At the MS2 level, BeAu (#221) shows a density of states N(E) averaged over approximately EF ± 0.2 eV of 0.230 states/eV per atom and a Fermi-surface average of vF of 13.34 10⁵ m/s.

At the PBE level, MoSi2-type Ti2Pd (#139) shows a density of states N(E) averaged over approximately EF ± 0.2 eV of 0.617 states/eV per atom and a Fermi-surface average of vF of 4.148 10⁵ m/s.

According to PBEsol, VW3N4 (#187) has a density of states N(E) averaged over approximately EF ± 0.2 eV of 0.423 states/eV per atom, a Hill shear modulus of 210.6 GPa, a modulus of elasticity (Hill average) of 535.5 GPa, a second-order elastic constant C11 of 691.3 GPa, a second-order elastic constant C12 of 197.4 GPa and a second-order elastic constant C13 of 238.6 GPa.

According to PBEsol, TiTaW2 (#123) has a density of states N(E) averaged over approximately EF ± 0.2 eV of 1.177 states/eV per atom, a Fermi-surface average of vF of 5.112 10⁵ m/s, a Hill shear modulus of 65.73 GPa, a modulus of elasticity (Hill average) of 180.4 GPa, a second-order elastic constant C11 of 328.7 GPa and a second-order elastic constant C12 of 184.4 GPa.

According to PBEsol, Cu3Au-type Ag3Au has a density of states N(E) averaged over approximately EF ± 0.2 eV of 0.261 states/eV per atom, a Fermi-surface average of vF of 10.78 10⁵ m/s, a Hill shear modulus of 35.68 GPa, a modulus of elasticity (Hill average) of 98.23 GPa, a second-order elastic constant C11 of 158.9 GPa and a second-order elastic constant C12 of 119.5 GPa.

According to LDA, 1T-PdTe2 has a density of states N(E) averaged over approximately EF ± 0.2 eV of 0.479 states/eV per atom and a Fermi-surface average of vF of 6.641 10⁵ m/s.

According to PBE, B3N2Sb (#119) has a density of states N(E) averaged over approximately EF ± 0.2 eV of 0.212 states/eV per atom.

According to PBEsol, NbMoSiC (#187) has a density of states N(E) averaged over approximately EF ± 0.2 eV of 0.464 states/eV per atom, a Hill shear modulus of 110.4 GPa, a modulus of elasticity (Hill average) of 286.0 GPa, a second-order elastic constant C11 of 334.9 GPa, a second-order elastic constant C12 of 158.2 GPa and a second-order elastic constant C13 of 200.6 GPa.